Calculated properties

When Fr2N2Br (space group #12) is calculated with PBEsol, the average DOS within approximately ±0.2 eV of the Fermi level is 0.595 states/eV per atom. We ran r2SCAN+SOC on LaCu2SnSb (110) (space group #129) (8.8 Å thick film) and found that its average DOS within approximately ±0.2 eV of the Fermi level is 0.347 states/eV per atom. We ran PBEsol on Fe2IrAl3 (space group P4/mmm) and found that its average DOS within approximately ±0.2 eV of the Fermi level is 0.682 states/eV per atom, its spin polarization near EF is -63.76 %, its VRH shear modulus G is 126.1 GPa, its modulus of elasticity (Hill average) is 314.7 GPa, its elastic tensor component C11 is 341.6 GPa and its elastic tensor component C12 is 136.1 GPa. When Mn2ZnGa (110) (space group #225) (6.2 Å thick film) is calculated with HSE06, the average DOS within approximately ±0.2 eV of the Fermi level is 0.275 states/eV per atom, the spin polarization near EF is -30.50 % and the maximum local spin moment is 4.352 μ_B. When a film, in (100) orientation, of MgRh2Zn2 (thickness: approx. 14 Å, indexing: ordered cell, substitution: Cd for outermost Zn) is calculated with vdW-DF3-opt1, the average DOS within approximately ±0.2 eV of the Fermi level is 0.472 states/eV per atom. When Ag2CuSnSe4 (100) (space group #121) (5.7 Å thick film) is calculated with r2SCAN+D3(BJ), the average DOS within approximately ±0.2 eV of the Fermi level is 0.463 states/eV per atom. We ran r2SCAN+rVV10 on CuGaSn (10-11) (space group #166) (11.0 Å thick film) and found that its average DOS within approximately ±0.2 eV of the Fermi level is 0.311 states/eV per atom. We ran r2SCAN on MnFe2Ni (100) (space group #139) (6.9 Å thick film) and found that its average DOS within approximately ±0.2 eV of the Fermi level is 0.819 states/eV per atom, its spin polarization near EF is -67.45 % and its maximum local spin moment is 3.886 μ_B. When the (11-20) surface of Sc2InSe (space group P63/mmc) (3.6 Å film) is calculated with HSE06, the average DOS within approximately ±0.2 eV of the Fermi level is 0.679 states/eV per atom. We ran r2SCAN on DyAl3 (111) (space group #221) (4.9 Å thick film) and found that its average DOS within approximately ±0.2 eV of the Fermi level is 2.017 states/eV per atom, its spin polarization near EF is -68.06 % and its maximum local spin moment is 4.684 μ_B. When Cr5Mn (space group C2/m) is calculated with LDA, the average DOS within approximately ±0.2 eV of the Fermi level is 1.002 states/eV per atom. In the lab, Fe0.5Ni0.5 (alloy, Fm-3m) shows an ordered moment of 2.54 μB (single crystal, for Fe, 300 K, disordered, neutron scattering). When NiFe (space group #129) is calculated with r2SCAN, the average DOS within approximately ±0.2 eV of the Fermi level is 0.790 states/eV per atom, the avg. Fermi velocity vF is 3.641 10⁵ m/s, the spin polarization near EF is -65.60 % and the maximum local spin moment is 2.787 μ_B. We ran r2SCAN on a two-dimensional (2D) nanosheet of CrMnSe4 (space group #10) (layer count 2) and found that its average DOS within approximately ±0.2 eV of the Fermi level is 0.333 states/eV per atom, its spin polarization near EF is 54.59 % and its maximum local spin moment is 3.315 μ_B. When ZrS (100) (space group #129) (16.1 Å thick film) is calculated with HSE06, the average DOS within approximately ±0.2 eV of the Fermi level is 0.394 states/eV per atom. When TaNb2Si2 (space group #127) is calculated with HSE12, the average DOS within approximately ±0.2 eV of the Fermi level is 0.428 states/eV per atom. When Ti5Co6Ni (001) (space group #71) (17.8 Å thick film) is calculated with HSE06, the average DOS within approximately ±0.2 eV of the Fermi level is 0.494 states/eV per atom.